First-principles data

Within r2SCAN, harmonic, Cu₆InO₈ in No. 225 is found to have a r²SCAN maximum phonon frequency ω_max of 591 cm⁻¹, a lowest r2SCAN phonon frequency at zone-boundary points q = G/2 (negative if imaginary) of 71 cm⁻¹, an edge wavenumber ratio ν_high/ν_low for the first gap in the r2SCAN lattice vibration spectrum (1 in the absence of a gap) of 1 and a harmonic ρc_v(298 K) from r2SCAN of 2.531 MJ/(m³·K).

Within r2SCAN+rVV10, Cd₂SbTe in No. 187 is found to have a mean atomic volume of 27.2 Å³ per atom.

CuP2 in P21/c was studied in HSE06+D3, where its total magnetic moment per atom equals 0.00 μ_B/atom.

CaSbO₃ in No. 146 was studied in r²SCAN, where its theoretical density equals 5.00 g cm⁻³, its E_hull (compound itself excluded from the hull) equals 136 meV atom⁻¹ and its atomisation energy per atom equals 4.84 eV per atom.

La₄IrAl in No. 216 was studied in r2SCAN, with independent particles, where its k_film(193 nm) equals 1.99, its n_film(193 nm) equals 0.81 and its absorber thickness for OD = 3 at λ = 193 nm equals 58 nm.

Ge₂SbTe₄ in No. 12 was studied in r2SCAN+rVV10, where its intraband plasma frequency for a-axis polarisation equals 3.21 eV, its Drude plasma frequency for E ∥ b equals 2.92 eV, its plasma frequency for light polarized along c equals 2.71 eV and its maximum plasma frequency over all directions equals 3.25 eV.

Mn₃TeO₆ in No. 148 (temperature: 300, grain: 20) was studied in Boltzmann equation in PET-OMat, on a structure that the potential relaxed and DFT didn't (remark: without scattering by spins), where its MLIP-based phonon thermal conductivity in the b direction at 300 K from Boltzmann transport theory equals 3.87 W m-1 K-1, its κL along c at 300 K (MLIP-BTE) equals 3.73 W m-1 K-1 and its average lattice thermal conductivity at 300 K for a grain size of 20 nm (BTE, machine-learning potential) equals 1.96 W m-1 K-1.

alpha-GeTe in R3m was studied in r2SCAN+rVV10, where its theoretical density equals 6.12 g cm⁻³, its E_hull (compound itself excluded from the hull) equals 24 meV atom⁻¹ and its atomisation energy per atom equals 3.33 eV per atom. Measurements on it find a density of 6.18 g/cm³ (rhombohedral, 300 K) and a cohesive energy of 589 kJ/mol (heats of formation).

Within r2SCANh, MnZrO3 in R3c is found to have a mean atomic volume of 12.1 Å³ per atom.

Sr₄Cu₂O₇ in No. 14 was studied in phonons at Γ and the response to a field (r2SCAN+U), where its DC dielectric constant specified in the AMSET settings equals 14.0 and its effective energy of the polar optical phonons equals 42 meV.

Within r²SCAN, Nb4SiTe4 in Pbam is found to have a bulk modulus K of 20 GPa.

Within Meep, on r2SCAN, La2PdCu in Amm2 is found to have a polarization extinction ratio (PER) of the wire grid at 193 nm of 10.0 dB and a transmission of the wire grid at 193 nm of 24 %.

Hf2Pt in I4/mmm was studied in r²SCAN, where its total magnetic moment per atom equals 0.00 μ_B/atom.

Within HSE06, on the structure from r2SCAN+rVV10, Tl₃ScSe₃ in No. 11 is found to have a HSE06 electronic dielectric constant of 8.81.

A (110)-oriented surface of MgCd₃Se₄ in No. 215 was studied in r²SCAN, where its γ_surf equals 0.41 J/m2.

A (210)-oriented surface of Cr3Si-type Nb₃Al was studied in r²SCAN, where its γ_surf equals 2.17 J/m2.